DFT results

Compound & System & Method & Remark & Result \\
\hline
clean (100)-oriented TiN surface & reaction Mo(CO)6 → Mo(CO)5* + CO* at a full inhibitor layer of 3-hexyne (bound by hexyne → C6H9* + ½ H2; 2.8 per nm²), 1.78 nm² surface unit cell & optB88-vdW//r²SCAN+rVV10 & not checked against measurements; its electronic state is in doubt & ΔE$_r$ for forming the adsorbed products from the non-interacting reactants 0.04 eV \\
wurtzite CoO(0001) with 5.7 bridging OH per nm² (a model of native cobalt oxide) & reaction Ru(cymene)(chd) → Ru(cymene)* + chd (Ru(cymene)(chd) = (1,3-cyclohexadiene)(p-cymene)ruthenium), 1.40 nm² surface unit cell & HSE06-D3(BJ)//r²SCAN+rVV10 & r2SCAN+rVV10 missed its lab check on barriers; a higher saddle may lie on the way; a lower path may exist; the saddle covers only part of the step & ΔE‡ (from the adsorbed state) 2.24 eV; apparent barrier (transition state vs. separated reactants) 1.02 eV \\